{"compound": "La₄YIn₅(110) surface", "space_group": "P4/mmm, tetragonal", "system": "t_film = 10.8 Å", "method": "r2SCAN meta-GGA", "work function [eV]": 2.96}
{"compound": "MoNi₃", "space_group": "P6₃/mmc, hexagonal", "method": "r2SCAN meta-GGA", "length of lattice vector a [Å]": 5.030, "lattice constant c [Å]": 4.229, "calculated density [g/cm³]": 9.750, "mean nearest-neighbour distance [Å]": 2.512, "closest atom–atom distance [Å]": 2.511}
{"compound": "Mg₂Pt₃Pd₂", "space_group": "C2/m, monoclinic", "system": "iron substitutional on platinum (Fe_Pt) (next to 3 Mg, 5 Pd and 4 Pt), substituted fraction x = 1/12", "method": "MGGAC", "near-Fermi-level density of states (DOS, window half-width ≈ 0.4 eV) [states/eV per atom]": 0.507, "spin polarization P close to the Fermi level [%]": -13.78, "total spin magnetic moment of the cell [Bohr magnetons]": 4.198, "highest spin magnetic moment among all atomic sites [Bohr magnetons]": 3.454}
{"compound": "Mg3La4", "space_group": "Cmmm", "system": "neutral Mg vacancy (site 1 of 2), 28-atom cell, Mg-rich", "method": "rMS-RPBEl", "remark": "doubtful: it includes the strain energy of another functional's geometry", "defect formation energy [eV]": 0.83}